Relaxed structures from a DFT study of interstitial C near the interface of SiO2 on 4H-SiC(11-20)

They can include metastable forms and reference structures, such as a clean host or a free molecule. Learned potentials proposed many of the starting structures, and made any amorphous part.

A periodic cell (C81H4O57Si106, charge +1, net moment 1 μB), relaxed in r2SCAN:
248
Lattice="10.6618 0 0 0 10.0772 0 0.455 0.5969 26.1351" pbc="T T T"
C 8.126 2.147 0.495
Si 2.829 0.187 0.592
C 2.847 2.107 0.569
C 4.579 7.106 0.632
Si 6.366 7.655 0.627
C 6.443 9.551 0.582
Si 8.144 0.248 0.667
Si 1.044 2.663 0.745
Si 6.353 2.755 0.742
Si 4.596 5.216 0.694
C 10.08 7.251 0.684
C 1.11 9.544 0.723
C 0.959 4.56 0.758
C 6.361 4.626 0.795
Si 9.948 5.382 0.756
Si 1.204 7.7 0.84
Si 5.468 0.183 2.128
Si 9.044 2.768 2.1
Si 9.07 7.805 2.148
Si 0.149 0.204 2.188
C 0.142 2.087 2.243
C 5.484 2.071 2.238
Si 3.719 2.697 2.163
C 3.71 4.581 2.224
C 7.302 7.139 2.19
Si 3.751 7.742 2.214
C 3.698 9.645 2.172
C 9.036 9.694 2.189
C 9.053 4.654 2.253
Si 1.938 5.192 2.261
Si 7.274 5.253 2.284
C 2.015 7.062 2.326
Si 2.83 0.194 3.724
Si 8.128 0.272 3.69
C 2.817 2.086 3.726
C 8.148 2.142 3.683
C 4.662 7.123 3.736
C 9.95 7.141 3.696
Si 6.409 7.764 3.725
C 1.052 9.634 3.739
C 6.379 9.648 3.696
Si 1.036 2.709 3.772
Si 6.368 2.721 3.762
C 1.04 4.594 3.801
C 6.379 4.609 3.806
Si 4.605 5.223 3.764
Si 9.932 5.232 3.795
Si 1.082 7.747 3.769
Si 8.98 7.911 5.074
C 9.007 9.743 5.232
Si 0.161 0.211 5.27
Si 5.493 0.19 5.265
C 0.152 2.085 5.307
C 5.491 2.08 5.302
Si 3.712 2.703 5.277
Si 9.027 2.689 5.274
C 3.712 4.589 5.307
C 9.043 4.583 5.343
Si 1.94 5.207 5.322
Si 7.273 5.232 5.339
C 2.033 7.106 5.263
C 7.296 7.144 5.303
Si 3.783 7.743 5.265
C 3.721 9.633 5.274
C 10.202 7.511 6.368
Si 2.855 0.206 6.829
Si 8.126 0.174 6.827
C 2.831 2.081 6.826
C 8.137 2.059 6.837
C 4.605 7.109 6.835
Si 1.291 7.836 6.77
C 6.359 9.622 6.829
C 1.07 9.683 6.83
Si 1.045 2.662 6.859
Si 6.361 2.692 6.854
C 1.047 4.552 6.868
C 6.367 4.587 6.866
Si 4.59 5.212 6.855
Si 6.374 7.739 6.853
Si 9.898 4.959 6.964
C 9.706 6.738 7.301
C 10.788 2.04 8.403
C 5.467 2.064 8.397
Si 8.992 2.611 8.429
Si 3.69 2.692 8.386
C 3.691 4.581 8.395
Si 1.911 5.205 8.406
Si 7.22 5.173 8.433
C 1.911 7.112 8.372
C 7.16 7.081 8.443
Si 3.71 7.725 8.386
C 3.693 9.614 8.379
C 9.009 9.58 8.378
Si 5.468 10.246 8.387
Si 10.802 10.225 8.396
C 8.974 4.462 8.478
Si 8.871 7.721 8.607
C 2.784 2.051 9.908
C 1.019 4.569 9.948
C 4.547 7.084 9.931
Si 1.012 7.72 9.938
C 1.005 9.605 9.939
C 6.326 9.6 9.938
Si 2.788 10.234 9.928
C 8.1 2.016 9.961
Si 1.007 2.674 9.96
Si 6.33 2.667 9.966
C 6.338 4.555 9.966
Si 4.563 5.19 9.954
Si 9.896 5.166 9.97
C 9.897 7.075 10.005
Si 6.302 7.715 9.975
Si 8.103 10.219 9.955
C 5.427 2.051 11.504
C 10.761 2.064 11.521
Si 3.652 2.666 11.458
Si 8.987 2.665 11.498
C 3.675 4.548 11.482
C 9.013 4.554 11.497
Si 1.909 5.195 11.501
Si 7.234 5.187 11.502
C 1.897 7.089 11.471
C 7.251 7.087 11.479
Si 3.668 7.701 11.461
Si 9.023 7.716 11.541
C 3.658 9.59 11.472
C 8.992 9.598 11.484
Si 5.422 10.239 11.485
Si 10.769 10.241 11.495
C 2.718 2.02 12.933
C 4.621 7.021 12.925
C 8.066 2.029 13.025
Si 4.574 5.143 13.035
Si 9.928 5.209 13.016
Si 1.048 7.727 13.04
Si 6.356 7.723 12.994
C 0.978 9.604 13.029
C 6.283 9.614 13.014
Si 2.744 10.219 13.013
Si 8.061 10.212 13.023
Si 1.001 2.709 13.085
Si 6.311 2.672 13.07
C 1.06 4.606 13.071
C 6.356 4.554 13.05
C 9.931 7.093 13.059
Si 3.833 7.665 14.429
Si 3.545 2.578 14.466
Si 8.954 2.714 14.478
C 9.013 4.593 14.518
Si 7.264 5.284 14.535
C 7.236 7.144 14.534
C 3.698 9.507 14.503
C 8.965 9.543 14.501
Si 10.676 10.203 14.54
C 5.334 2.024 14.594
C 10.701 2.021 14.608
C 3.7 4.482 14.614
Si 1.97 5.311 14.629
C 2.052 7.191 14.552
Si 8.995 7.687 14.584
Si 5.424 10.207 14.613
H 8.477 9.931 15.404
H 2.84 2.058 15.652
O 4.733 7.245 15.761
O 3.036 9.462 15.827
O 5.442 2.678 15.906
O 0.936 5.041 15.852
O 6.41 4.989 15.892
O 9.671 6.905 15.904
O 0.538 9.447 15.887
O 6.175 9.449 15.863
O 8.435 2.313 15.996
O 0.323 2.416 16.012
Si 4.96 4.271 16.022
Si 9.992 5.295 15.961
Si 6.268 7.801 16.008
Si 1.761 8.388 15.987
Si 9.671 2.778 16.975
O 9.583 4.397 17.257
O 4.321 4.614 17.449
O 1.64 7.576 17.363
O 6.926 7.465 17.452
O 9.684 2.028 18.366
Si 7.162 8.132 18.927
Si 4.547 4.273 19.007
Si 1.731 7.786 18.962
O 8.61 8.878 18.956
O 5.855 9.073 19.134
O 3.317 8.016 19.202
O 4.038 2.786 19.287
O 0.638 8.927 19.347
O 6.119 4.343 19.355
O 3.674 10.412 19.628
Si 4.405 9.017 19.843
Si 9.306 2.095 19.935
O 3.727 5.291 19.928
O 1.394 6.481 19.866
Si 9.836 9.203 19.99
O 7.754 2.449 20.15
Si 3.301 1.74 20.242
O 1.715 2.023 20.236
O 7.197 7.106 20.167
O 9.676 0.644 20.495
Si 6.879 3.706 20.638
O 10.156 3.193 20.754
Si 2.453 5.703 20.824
Si 0.987 2.981 21.312
O 7.757 4.867 21.32
O 1.718 4.413 21.441
O 9.721 8.364 21.358
O 4.613 8.634 21.398
Si 7.186 6.347 21.595
O 5.806 3.266 21.742
O 3.719 1.786 21.802
O 3.025 6.613 22.044
O 5.666 6.338 22.167
Si 4.428 7.361 22.374
Si 5.009 2.216 22.65
O 1.026 2.286 22.789
O 8.115 6.998 22.752
Si 8.999 8.349 22.793
O 5.918 0.933 22.956
O 8.015 9.587 23.108
Si 7.212 0.676 23.884
O 8.096 2.043 23.903
O 4.458 7.911 23.893
O 10.163 8.297 23.927
O 4.559 2.903 24.033
O 10.065 3.795 24.03
Si 0.878 3.142 24.147
O 2.243 4.032 24.331
O 7.609 4.582 24.414
Si 8.663 3.324 24.71
Si 3.662 3.686 25.1
Si 3.996 8.378 25.348
O 7.48 7.444 25.445
Si 10.337 9.011 25.353
O 6.499 10.491 25.351
O 4.34 5.115 25.516
Si 7.792 5.819 25.476
O 1.003 9.984 25.493
O 3.903 10.017 25.461
O 9.182 10.142 25.491
O 0.774 2.474 25.628
H 6.034 2.903 25.721
O 9.399 5.667 25.666
O 2.506 7.768 25.666
H 1.94 5.551 26.021

A periodic cell (C81H4O57Si106, charge +1, net moment 1 μB), relaxed in r2SCAN:
248
Lattice="10.6618 0 0 0 10.0772 0 0.455 0.5969 26.1351" pbc="T T T"
C 8.125 2.142 0.496
Si 2.828 0.182 0.593
C 2.846 2.101 0.57
C 4.577 7.101 0.633
Si 6.365 7.65 0.629
C 6.442 9.546 0.583
Si 8.143 0.243 0.668
Si 1.043 2.658 0.746
Si 6.352 2.75 0.744
Si 4.595 5.211 0.695
C 10.079 7.246 0.685
C 1.109 9.539 0.725
C 0.957 4.555 0.759
C 6.36 4.621 0.796
Si 9.947 5.377 0.757
Si 1.202 7.695 0.841
Si 5.467 0.178 2.13
Si 9.043 2.763 2.101
Si 9.068 7.8 2.15
Si 0.148 0.2 2.189
C 0.141 2.083 2.244
C 5.483 2.066 2.24
Si 3.718 2.692 2.164
C 3.709 4.576 2.225
C 7.3 7.134 2.191
Si 3.75 7.737 2.215
C 3.697 9.64 2.173
C 9.034 9.689 2.19
C 9.052 4.65 2.254
Si 1.937 5.187 2.262
Si 7.272 5.248 2.285
C 2.013 7.057 2.328
Si 2.829 0.189 3.725
Si 8.127 0.267 3.691
C 2.816 2.081 3.727
C 8.146 2.137 3.684
C 4.66 7.118 3.737
C 9.949 7.136 3.697
Si 6.408 7.759 3.726
C 1.051 9.629 3.74
C 6.378 9.644 3.697
Si 1.034 2.704 3.773
Si 6.366 2.716 3.763
C 1.038 4.59 3.802
C 6.377 4.605 3.807
Si 4.604 5.219 3.765
Si 9.931 5.228 3.797
Si 1.081 7.742 3.771
Si 8.979 7.907 5.076
C 9.005 9.739 5.233
Si 0.16 0.207 5.271
Si 5.491 0.185 5.266
C 0.15 2.081 5.308
C 5.49 2.076 5.303
Si 3.711 2.698 5.278
Si 9.026 2.685 5.275
C 3.711 4.584 5.308
C 9.042 4.579 5.344
Si 1.939 5.203 5.322
Si 7.271 5.227 5.34
C 2.032 7.101 5.264
C 7.294 7.139 5.304
Si 3.782 7.738 5.266
C 3.72 9.629 5.275
C 10.201 7.507 6.37
Si 2.854 0.202 6.83
Si 8.124 0.17 6.828
C 2.829 2.077 6.827
C 8.135 2.055 6.838
C 4.603 7.105 6.836
Si 1.29 7.832 6.771
C 6.358 9.617 6.83
C 1.069 9.679 6.831
Si 1.043 2.657 6.86
Si 6.359 2.688 6.855
C 1.046 4.548 6.869
C 6.366 4.583 6.868
Si 4.588 5.208 6.856
Si 6.372 7.735 6.854
Si 9.896 4.955 6.965
C 9.704 6.734 7.303
C 10.787 2.036 8.405
C 5.465 2.06 8.399
Si 8.99 2.607 8.431
Si 3.688 2.688 8.387
C 3.689 4.577 8.396
Si 1.909 5.201 8.407
Si 7.219 5.169 8.434
C 1.909 7.108 8.373
C 7.158 7.077 8.445
Si 3.709 7.721 8.387
C 3.691 9.61 8.38
C 9.007 9.576 8.38
Si 5.467 10.242 8.389
Si 10.801 10.221 8.398
C 8.973 4.458 8.479
Si 8.869 7.717 8.608
C 2.782 2.047 9.909
C 1.017 4.566 9.949
C 4.545 7.08 9.932
Si 1.01 7.716 9.939
C 1.003 9.601 9.94
C 6.325 9.596 9.939
Si 2.786 10.23 9.93
C 8.098 2.013 9.962
Si 1.005 2.67 9.961
Si 6.328 2.663 9.967
C 6.336 4.551 9.967
Si 4.561 5.186 9.955
Si 9.894 5.162 9.972
C 9.895 7.071 10.007
Si 6.3 7.711 9.977
Si 8.102 10.215 9.956
C 5.425 2.047 11.505
C 10.76 2.061 11.522
Si 3.65 2.663 11.459
Si 8.985 2.661 11.499
C 3.673 4.544 11.484
C 9.011 4.55 11.498
Si 1.907 5.191 11.503
Si 7.233 5.183 11.504
C 1.895 7.086 11.472
C 7.249 7.083 11.48
Si 3.667 7.697 11.463
Si 9.021 7.712 11.543
C 3.656 9.587 11.473
C 8.99 9.594 11.485
Si 5.421 10.235 11.486
Si 10.767 10.238 11.496
C 2.716 2.017 12.934
C 4.619 7.017 12.926
C 8.064 2.026 13.026
Si 4.572 5.139 13.037
Si 9.926 5.206 13.018
Si 1.046 7.724 13.041
Si 6.354 7.719 12.996
C 0.976 9.6 13.03
C 6.281 9.61 13.015
Si 2.742 10.216 13.014
Si 8.059 10.208 13.024
Si 0.999 2.705 13.086
Si 6.309 2.668 13.071
C 1.058 4.602 13.072
C 6.354 4.551 13.052
C 9.929 7.089 13.061
Si 3.831 7.662 14.43
Si 3.544 2.574 14.467
Si 8.953 2.71 14.48
C 9.011 4.589 14.52
Si 7.261 5.28 14.537
C 7.234 7.141 14.536
C 3.696 9.503 14.504
C 8.963 9.539 14.502
Si 10.674 10.199 14.541
C 5.332 2.02 14.594
C 10.7 2.018 14.608
C 3.698 4.478 14.616
Si 1.968 5.307 14.63
C 2.05 7.187 14.553
Si 8.993 7.683 14.585
Si 5.422 10.203 14.613
H 8.475 9.927 15.405
H 2.839 2.053 15.653
O 4.73 7.241 15.763
O 3.034 9.459 15.828
O 5.441 2.674 15.907
O 0.934 5.038 15.854
O 6.407 4.985 15.895
O 9.668 6.902 15.906
O 0.536 9.444 15.889
O 6.173 9.445 15.864
O 8.434 2.309 15.998
O 0.323 2.413 16.012
Si 4.958 4.267 16.024
Si 9.99 5.292 15.963
Si 6.266 7.798 16.009
Si 1.76 8.385 15.989
Si 9.671 2.774 16.976
O 9.582 4.393 17.259
O 1.64 7.573 17.365
O 4.318 4.607 17.451
O 6.921 7.463 17.455
O 9.686 2.023 18.368
Si 7.158 8.132 18.929
Si 4.545 4.262 19.008
Si 1.729 7.781 18.964
O 8.606 8.877 18.957
O 5.85 9.074 19.136
O 3.318 8.002 19.207
O 4.057 2.765 19.282
O 0.636 8.923 19.348
O 6.115 4.348 19.36
O 3.652 10.398 19.635
Si 4.4 9.011 19.846
Si 9.304 2.091 19.935
O 3.711 5.265 19.932
O 1.388 6.476 19.866
Si 9.834 9.199 19.991
O 7.752 2.448 20.145
Si 3.302 1.736 20.241
O 1.72 2.039 20.233
O 7.193 7.107 20.17
O 9.674 0.64 20.496
Si 6.878 3.705 20.638
O 10.151 3.188 20.757
Si 2.445 5.698 20.828
Si 0.983 2.982 21.316
O 7.758 4.866 21.319
O 9.719 8.359 21.358
O 4.613 8.631 21.401
O 1.7 4.42 21.457
Si 7.184 6.344 21.595
O 5.809 3.263 21.745
O 3.72 1.784 21.8
O 3.024 6.611 22.041
O 5.664 6.332 22.167
Si 4.427 7.356 22.375
Si 5.01 2.213 22.65
O 1.025 2.28 22.79
O 8.112 6.994 22.753
Si 8.997 8.345 22.793
O 5.917 0.929 22.957
O 8.014 9.583 23.109
Si 7.211 0.672 23.885
O 8.095 2.038 23.904
O 4.456 7.904 23.894
O 10.161 8.293 23.928
O 4.559 2.899 24.033
O 10.065 3.789 24.031
Si 0.877 3.136 24.148
O 2.243 4.026 24.332
O 7.608 4.577 24.415
Si 8.662 3.32 24.711
Si 3.662 3.68 25.102
Si 3.994 8.373 25.349
O 7.479 7.439 25.446
Si 10.335 9.006 25.354
O 6.498 10.486 25.352
O 4.339 5.11 25.517
Si 7.79 5.814 25.477
O 1.002 9.979 25.494
O 3.902 10.011 25.462
O 9.181 10.137 25.493
O 0.773 2.468 25.629
H 6.033 2.898 25.722
O 9.398 5.662 25.667
O 2.504 7.763 25.668
H 1.939 5.546 26.022

A periodic cell (C81H4O57Si106, charge +2), relaxed in r2SCAN:
248
Lattice="10.6618 0 0 0 10.0772 0 0.455 0.5969 26.1351" pbc="T T T"
C 8.115 2.131 0.494
Si 2.823 0.177 0.565
C 2.838 2.097 0.557
C 4.565 7.094 0.641
Si 6.354 7.641 0.629
C 6.434 9.535 0.576
Si 8.13 0.233 0.666
Si 1.036 2.66 0.719
Si 6.344 2.744 0.728
C 0.945 4.554 0.749
Si 4.585 5.206 0.682
Si 9.931 5.373 0.747
C 10.063 7.242 0.716
C 1.102 9.528 0.678
C 6.349 4.614 0.784
Si 1.187 7.685 0.853
Si 0.133 0.197 2.109
Si 5.468 0.171 2.112
Si 3.713 2.69 2.141
Si 9.029 2.751 2.091
C 0.133 2.079 2.223
C 5.474 2.058 2.23
C 3.695 4.573 2.215
C 9.037 4.639 2.242
Si 1.925 5.188 2.248
C 7.279 7.126 2.2
Si 3.732 7.731 2.217
Si 9.053 7.788 2.195
C 3.695 9.636 2.153
C 9.028 9.678 2.194
Si 7.257 5.242 2.272
C 1.993 7.057 2.355
C 1.05 9.623 3.649
Si 2.833 0.197 3.681
Si 8.131 0.213 3.706
C 2.807 2.084 3.717
C 8.143 2.104 3.694
Si 1.033 2.723 3.734
Si 6.36 2.705 3.747
Si 4.586 5.22 3.748
Si 6.389 7.743 3.737
C 6.381 9.627 3.687
C 1.025 4.592 3.791
C 6.356 4.593 3.791
Si 9.91 5.228 3.776
C 4.614 7.118 3.76
C 9.918 7.131 3.766
Si 1.033 7.728 3.791
Si 10.72 0.297 5.011
Si 5.529 0.184 5.24
Si 3.711 2.721 5.25
C 3.755 9.623 5.227
C 0.122 2.123 5.279
C 5.481 2.076 5.296
Si 8.991 2.723 5.266
C 3.698 4.599 5.301
C 9.011 4.594 5.311
Si 1.921 5.194 5.314
Si 7.234 5.225 5.319
C 7.254 7.124 5.301
Si 3.719 7.727 5.299
Si 9.026 7.736 5.291
C 9.036 9.642 5.284
C 1.914 7.118 5.354
C 1.276 9.945 6.372
Si 8.136 0.195 6.839
Si 3.071 0.288 6.77
C 2.834 2.121 6.825
C 8.135 2.081 6.831
Si 6.351 2.699 6.85
C 4.585 7.111 6.842
Si 6.365 7.735 6.842
C 6.365 9.627 6.823
Si 1.018 2.68 6.86
C 1.019 4.575 6.876
C 6.354 4.586 6.861
Si 4.582 5.213 6.853
Si 9.873 5.165 6.863
C 9.86 7.067 6.861
Si 0.999 7.42 6.931
C 0.769 9.27 7.313
C 10.783 2.047 8.423
C 5.468 2.067 8.398
Si 3.702 2.705 8.407
Si 8.992 2.692 8.403
C 3.701 4.578 8.4
C 9.01 4.571 8.408
Si 1.925 5.156 8.448
Si 7.229 5.207 8.411
C 7.229 7.103 8.393
Si 3.704 7.717 8.384
Si 8.993 7.709 8.423
C 3.673 9.621 8.364
C 8.944 9.61 8.423
Si 5.482 10.252 8.393
C 1.934 7.054 8.461
Si 10.638 0.206 8.679
C 2.786 2.065 9.914
C 8.111 2.065 9.945
C 4.576 7.105 9.917
C 9.91 7.101 9.942
Si 6.352 7.723 9.943
C 6.316 9.614 9.944
Si 2.789 10.257 9.946
Si 1.012 2.689 9.995
Si 6.336 2.693 9.966
C 1.018 4.566 9.971
C 6.352 4.58 9.95
Si 4.579 5.209 9.957
Si 9.904 5.201 9.953
Si 1.02 7.706 9.995
C 1.012 9.61 10.034
Si 8.071 10.253 9.983
C 5.437 2.068 11.501
C 10.765 2.078 11.544
Si 3.663 2.683 11.47
Si 8.992 2.694 11.501
C 3.689 4.564 11.482
C 9.025 4.58 11.479
Si 1.923 5.204 11.523
Si 7.246 5.208 11.496
C 1.918 7.097 11.5
C 7.266 7.106 11.463
Si 3.692 7.713 11.463
Si 9.035 7.732 11.501
C 3.661 9.604 11.473
C 8.991 9.622 11.491
Si 5.423 10.255 11.496
Si 10.764 10.262 11.577
C 2.727 2.036 12.939
C 4.636 7.038 12.925
C 8.076 2.049 13.022
C 6.368 4.572 13.042
Si 4.587 5.16 13.042
Si 9.939 5.231 13.01
C 9.94 7.115 13.033
Si 6.37 7.739 12.989
C 6.289 9.631 13.017
Si 2.754 10.235 13.03
Si 8.066 10.23 13.039
Si 1.011 2.727 13.11
Si 6.322 2.691 13.074
C 1.07 4.621 13.082
Si 1.06 7.739 13.065
C 0.989 9.617 13.075
Si 3.844 7.679 14.436
Si 3.559 2.595 14.476
Si 8.963 2.733 14.481
C 9.026 4.611 14.509
Si 7.277 5.3 14.531
C 7.248 7.159 14.526
C 3.709 9.521 14.513
C 8.973 9.558 14.511
C 5.347 2.039 14.597
C 10.71 2.037 14.627
C 3.714 4.497 14.617
Si 1.984 5.325 14.646
C 2.063 7.204 14.568
Si 9.005 7.701 14.572
Si 5.435 10.222 14.624
Si 10.682 10.219 14.583
H 8.476 9.929 15.416
H 2.847 2.073 15.657
O 4.747 7.256 15.761
O 3.039 9.481 15.829
O 5.448 2.691 15.909
O 0.946 5.048 15.861
O 6.424 5 15.885
O 9.691 6.921 15.884
O 0.542 9.457 15.924
O 6.19 9.46 15.865
O 8.432 2.335 15.992
O 0.32 2.437 16.027
Si 4.974 4.286 16.031
Si 10.002 5.309 15.961
Si 6.283 7.812 16.011
Si 1.771 8.401 16.01
Si 9.661 2.797 16.985
O 9.576 4.418 17.254
O 6.941 7.466 17.448
O 1.656 7.575 17.373
O 4.331 4.625 17.453
O 9.667 2.037 18.368
Si 7.168 8.118 18.933
Si 4.548 4.261 19.01
Si 1.735 7.77 18.977
O 8.614 8.864 18.964
O 5.857 9.052 19.142
O 3.32 7.994 19.225
O 4.031 2.772 19.269
O 6.12 4.323 19.353
O 0.642 8.91 19.361
O 3.679 10.397 19.617
Si 9.299 2.083 19.941
O 3.73 5.272 19.938
O 1.391 6.455 19.862
Si 4.407 9.004 19.853
Si 9.839 9.189 20
Si 3.295 1.726 20.225
O 1.709 2.01 20.221
O 7.746 2.424 20.163
O 7.201 7.083 20.165
O 9.682 0.634 20.494
Si 6.874 3.686 20.64
O 10.15 3.184 20.754
Si 2.451 5.684 20.826
Si 0.984 2.965 21.301
O 7.75 4.846 21.328
O 1.718 4.394 21.445
O 9.718 8.354 21.37
O 4.61 8.629 21.412
Si 7.178 6.326 21.592
O 5.793 3.251 21.74
O 3.706 1.771 21.788
O 3.015 6.601 22.043
O 5.657 6.322 22.162
Si 4.42 7.344 22.371
Si 4.994 2.199 22.637
O 1.019 2.266 22.78
O 8.101 6.977 22.756
Si 8.987 8.325 22.796
O 5.903 0.916 22.953
O 8.008 9.566 23.12
Si 7.198 0.659 23.875
O 8.086 2.023 23.901
O 4.445 7.875 23.901
O 10.138 8.255 23.945
O 4.545 2.885 24.024
O 10.056 3.781 24.027
Si 0.868 3.124 24.131
O 2.227 4.023 24.33
O 7.597 4.565 24.411
Si 8.653 3.309 24.695
Si 3.652 3.678 25.081
Si 3.983 8.355 25.347
O 7.463 7.435 25.447
Si 10.324 8.983 25.357
O 3.897 9.995 25.446
O 6.492 10.48 25.35
O 4.329 5.105 25.508
Si 7.78 5.81 25.461
O 1.011 9.94 25.456
O 9.193 10.134 25.505
O 0.767 2.453 25.616
H 6.022 2.887 25.712
O 9.388 5.667 25.654
O 2.5 7.739 25.695
H 1.925 5.548 26.011

A periodic cell (C81H4O57Si106, charge +2), relaxed in r2SCAN:
248
Lattice="10.6618 0 0 0 10.0772 0 0.455 0.5969 26.1351" pbc="T T T"
C 8.095 2.113 0.495
Si 2.796 0.16 0.58
C 2.819 2.078 0.564
C 4.545 7.077 0.64
Si 6.333 7.625 0.627
C 6.406 9.52 0.578
Si 8.103 0.215 0.666
Si 1.016 2.638 0.723
Si 6.324 2.727 0.731
C 0.925 4.531 0.746
Si 4.567 5.189 0.684
Si 9.913 5.354 0.744
C 10.043 7.223 0.71
C 1.076 9.509 0.683
C 6.331 4.598 0.784
Si 1.168 7.664 0.837
Si 0.107 0.178 2.115
Si 5.431 0.154 2.116
Si 3.695 2.672 2.148
Si 9.011 2.732 2.092
C 5.456 2.041 2.235
C 0.113 2.056 2.228
C 3.68 4.554 2.216
C 9.02 4.621 2.24
Si 1.907 5.158 2.242
C 7.26 7.11 2.198
Si 3.71 7.713 2.216
Si 9.034 7.77 2.191
C 3.66 9.618 2.174
C 8.997 9.66 2.195
Si 7.241 5.225 2.27
C 1.975 7.027 2.33
Si 2.8 0.183 3.714
Si 8.076 0.202 3.693
C 2.794 2.067 3.727
C 8.126 2.089 3.696
Si 1.012 2.68 3.749
Si 4.574 5.206 3.748
Si 6.366 7.728 3.733
C 1.027 9.598 3.655
C 6.328 9.613 3.694
Si 6.345 2.689 3.75
C 1.008 4.552 3.786
C 6.343 4.577 3.79
Si 9.899 5.206 3.772
C 4.598 7.107 3.758
C 9.904 7.112 3.761
Si 1.025 7.697 3.76
Si 10.645 0.202 5.014
Si 5.486 0.173 5.263
C 0.124 2.038 5.303
C 5.473 2.064 5.305
Si 3.706 2.704 5.256
Si 8.996 2.695 5.269
C 3.699 4.578 5.302
C 9.008 4.573 5.309
Si 1.923 5.153 5.292
Si 7.226 5.207 5.315
C 1.937 7.051 5.285
C 7.233 7.104 5.293
Si 3.709 7.717 5.298
Si 8.992 7.715 5.278
C 3.678 9.621 5.298
C 8.943 9.617 5.253
C 0.766 9.26 6.383
Si 8.135 0.195 6.837
C 2.833 2.122 6.837
C 8.134 2.081 6.838
C 4.584 7.111 6.839
C 9.857 7.065 6.843
Si 0.998 7.417 6.811
Si 6.364 7.735 6.84
C 6.364 9.627 6.834
Si 3.07 0.29 6.892
Si 1.017 2.68 6.861
Si 6.35 2.699 6.854
C 1.018 4.575 6.86
C 6.353 4.586 6.863
Si 4.581 5.213 6.85
Si 9.872 5.164 6.854
C 1.275 9.955 7.309
C 5.475 2.078 8.406
C 10.779 2.133 8.447
Si 3.706 2.723 8.414
Si 8.985 2.72 8.406
C 3.699 4.599 8.4
C 9.011 4.592 8.405
Si 1.922 5.196 8.425
Si 7.235 5.225 8.406
C 1.91 7.119 8.39
C 7.249 7.123 8.385
Si 3.712 7.726 8.382
Si 9.025 7.731 8.409
C 3.748 9.622 8.434
C 9.036 9.635 8.391
Si 5.523 10.262 8.415
Si 10.713 0.301 8.673
C 2.797 2.082 9.922
C 8.126 2.079 9.946
C 6.364 4.595 9.948
Si 9.914 5.223 9.947
C 4.589 7.116 9.913
C 9.922 7.12 9.934
Si 6.372 7.737 9.938
Si 1.031 2.732 10.008
Si 6.35 2.708 9.969
C 1.035 4.606 9.964
Si 4.59 5.223 9.956
Si 1.027 7.735 9.963
C 1.034 9.634 10.031
C 6.368 9.627 9.951
Si 2.821 10.271 9.977
Si 8.125 10.263 9.967
C 5.455 2.084 11.504
C 10.784 2.1 11.546
Si 3.681 2.701 11.476
Si 9.009 2.711 11.499
C 3.703 4.581 11.482
C 9.04 4.597 11.475
Si 1.94 5.232 11.516
Si 7.261 5.224 11.493
C 1.935 7.125 11.477
C 7.283 7.121 11.46
Si 3.712 7.73 11.461
Si 9.053 7.749 11.495
C 3.694 9.621 11.493
C 9.02 9.639 11.489
Si 5.458 10.271 11.5
Si 10.789 10.28 11.577
C 2.745 2.053 12.944
C 4.654 7.054 12.922
C 8.095 2.065 13.02
C 6.386 4.588 13.04
Si 4.605 5.176 13.04
Si 9.957 5.249 13.005
C 9.959 7.132 13.026
Si 6.39 7.754 12.987
C 6.315 9.646 13.022
Si 8.09 10.246 13.036
Si 2.778 10.253 13.042
Si 1.03 2.748 13.112
Si 6.341 2.707 13.076
C 1.089 4.642 13.075
Si 1.079 7.758 13.053
C 1.012 9.636 13.073
Si 3.863 7.695 14.432
Si 3.579 2.611 14.48
Si 8.982 2.751 14.478
C 9.044 4.628 14.504
Si 7.295 5.316 14.528
C 7.268 7.174 14.523
C 3.73 9.537 14.522
C 8.997 9.574 14.508
C 5.367 2.054 14.599
C 10.729 2.055 14.629
C 3.732 4.514 14.616
Si 2.002 5.343 14.64
C 2.081 7.221 14.558
Si 9.026 7.717 14.566
Si 5.457 10.236 14.628
Si 10.705 10.236 14.581
H 8.497 9.944 15.413
H 2.866 2.09 15.66
O 4.765 7.267 15.755
O 3.066 9.486 15.841
O 5.464 2.708 15.911
O 6.441 5.015 15.882
O 0.965 5.061 15.854
O 9.712 6.936 15.878
O 0.567 9.476 15.921
O 6.211 9.471 15.869
O 0.333 2.45 16.032
O 8.445 2.354 15.986
Si 4.991 4.304 16.03
Si 10.021 5.325 15.957
Si 6.301 7.822 16.008
Si 1.79 8.412 16.007
Si 9.671 2.813 16.984
O 9.593 4.435 17.25
O 6.95 7.468 17.446
O 1.664 7.579 17.366
O 4.345 4.64 17.451
O 9.66 2.051 18.366
Si 7.169 8.118 18.933
Si 4.547 4.258 19.006
Si 1.736 7.765 18.972
O 8.613 8.867 18.965
O 5.856 9.05 19.14
O 3.321 7.991 19.224
O 4.015 2.773 19.252
O 6.119 4.305 19.357
O 0.641 8.901 19.359
O 3.676 10.396 19.613
Si 9.299 2.084 19.941
O 3.734 5.268 19.94
O 1.393 6.446 19.851
Si 4.405 9.003 19.851
Si 9.84 9.188 19.997
Si 3.288 1.726 20.215
O 1.701 2.006 20.215
O 7.745 2.412 20.175
O 7.199 7.078 20.161
O 9.693 0.634 20.486
Si 6.87 3.675 20.647
O 10.147 3.186 20.754
Si 2.45 5.68 20.822
Si 0.981 2.962 21.3
O 7.746 4.84 21.326
O 1.719 4.389 21.443
O 9.712 8.354 21.368
O 4.608 8.629 21.41
Si 7.172 6.32 21.587
O 3.699 1.776 21.778
O 5.793 3.246 21.752
O 3.01 6.601 22.039
O 5.651 6.319 22.158
Si 4.415 7.343 22.369
Si 4.983 2.192 22.638
O 1.01 2.259 22.776
O 8.095 6.968 22.752
Si 8.975 8.319 22.792
O 5.884 0.903 22.952
O 7.99 9.554 23.116
Si 7.177 0.644 23.875
O 8.066 2.007 23.905
O 4.44 7.875 23.898
O 10.124 8.246 23.942
O 4.527 2.868 24.028
O 10.038 3.761 24.029
Si 0.851 3.107 24.133
O 2.21 4.006 24.334
O 7.578 4.547 24.411
Si 8.634 3.292 24.698
Si 3.634 3.659 25.086
Si 3.967 8.343 25.345
O 6.467 10.462 25.349
O 7.444 7.418 25.445
Si 10.3 8.968 25.357
O 4.31 5.087 25.511
Si 7.761 5.793 25.46
O 0.983 9.928 25.462
O 3.878 9.982 25.464
O 9.163 10.113 25.505
O 0.749 2.433 25.617
H 6.001 2.868 25.717
O 9.368 5.648 25.651
O 2.479 7.727 25.674
H 1.904 5.524 26.007
